formula  space group  functional  remark  formation energy [eV per atom]  experiment
Bi6Se2Te7  C2/m, no. 12  r²SCAN+rVV10  doubtful: it includes the strain energy of another functional's geometry  -0.30  -
Y6ScGaN8  P2/m  DFT-r2SCAN  doubtful: it includes the strain energy of another functional's geometry  -1.74  -
Ag2AsO3F  C2/c, no. 15  DFT-r2SCAN  doubtful: it includes the strain energy of another functional's geometry  -1.03  -
Ca3Hg2  P4/mbm, no. 127  SevenNet-l3i5 (machine-learned potential)  -  -0.47  formation enthalpy -239 kJ/mol (298 K, Knudsen effusion mass spectrometry)
AsGaSe2Te  R3m  optB88-vdW  -  -0.18  -
Mn6GaO8  R-3m, no. 166  PBE+U  -  -1.74  -
SnPtS4  C2/m, no. 12  PBE+D3(BJ)  -  -0.51  -
KZn4SbO3  P-6m2, no. 187  MACE-MPA-0 (machine-learned potential)  -  -1.04  -
SiC  P63/mmc  DFT-PBEsol  -  0.43  SiC (phase not stated): formation enthalpy -65.3 kJ/mol (298 K, marked uncertain)
SnGeSi10  Cm  MACE-MPA-0 (machine-learned potential)  -  0.05  -
WCo3PtFe3  P-4m2, no. 115  DFT-PBEsol  -  -0.02  -
Li2MnF6  P-3m1, no. 164  PBE+U  -  -2.86  -